formula & system & theory & remark & maximum total EI cross section [Å²] \\
\hline
gaseous GeF(OH)3 & name: fluorotrihydroxygermane & binary-encounter-Bethe (BEB) theory on Hartree-Fock orbitals with an ωB97M-V threshold & this method missed its lab check & 8.30 \\
gaseous TeCl4 & name: tellurium tetrachloride & binary-encounter-Bethe (BEB) theory on G0W0 levels//ωB97X-D3(BJ) & this method missed its lab check & 18.4 \\
gaseous Zn(SiMe3)2 & name: bis(trimethylsilyl)zinc & binary-encounter-Bethe (BEB) theory on G0W0 levels//ωB97X-D3(BJ) & this method missed its lab check & 30.8 \\